Simulation summary

yttrium oxide carbodiimide [#71] was studied in r2SCAN meta-GGA, where its shear elastic modulus equals 22 GPa and its Young modulus equals 63 GPa.
Within r2SCAN meta-GGA, Mn3TiTe4 [P-43m] (remark: the magnetic order is undecided) is found to have a magnetic moment per atom of 0.4 Bohr magnetons per atom.
Al4B4MgO16V3 [#11] was studied in r2SCAN+U, where its magnetic moment per atom equals 0.0 Bohr magnetons per atom.
La2S6TiW [#11] was studied in r2SCAN+rVV10 (remark: the magnetic order is undecided), where its maximum atomic magnetic moment μ_max equals 0.64 Bohr magnetons, its saturation magnetisation μ_0M_s equals 0.05 T and its magnitude of the spin polarisation of the Fermi-level density of states equals 36 %.
CoNi [P-6m2] was studied in r2SCAN meta-GGA, where its volume equals 11 Å³ per atom.
GeBN2Cl [Cmcm] was studied in r2SCAN+rVV10, where its enthalpy of formation equals -0.7 eV/atom.
Ho2SrTe4 [#10] was studied in r2SCAN+rVV10, where its D_calc equals 6.14 g/cc and its decomposition energy ΔEd (compound minus competing phases) equals 20 meV atom⁻¹.
CsFeO2 [I-42d] was studied in r2SCAN meta-GGA, where its D_calc equals 4.99 g/cc and its cohesive energy (E_coh) equals 4.54 eV/atom.
Within r2SCAN meta-GGA, O4SSr2W [#15] is found to have a computed direct band gap of 1.96 eV.
Within r2SCAN meta-GGA, Ag2AsCuS4 [#121] is found to have an enthalpy of formation of -0.2 eV/atom.
disodium acetylide [#71] was studied in LAK, where its D_calc equals 1.68 g/cc. As measured, Na2C2 (tetragonal, I41/acd) has a density of 1.575 g/cm³.
BCMn3 [#63] was studied in r2SCAN meta-GGA, where its maximum atomic magnetic moment μ_max equals 2.56 Bohr magnetons, its saturation magnetisation μ_0M_s equals 1.79 T, its magnitude of the spin polarisation of the Fermi-level density of states equals 28 % and its energy gain of the FM state over the most stable alternative spin configuration equals 38.2 meV per magnetic atom.
Within r2SCAN meta-GGA, NaWN2 [P63/mmc] is found to have an enthalpy of formation of -0.5 eV/atom.
Ge2MoN4 [#11] was studied in r2SCAN meta-GGA, where its volume equals 13 Å³ per atom.
The (130) surface of Ti2GeSi3 [C2221] was studied in r2SCAN meta-GGA, where its E_vac − EF equals 4.1 eV.
Al2O6Ru [#150] was studied in r2SCAN meta-GGA, where its enthalpy of formation equals -2.2 eV/atom.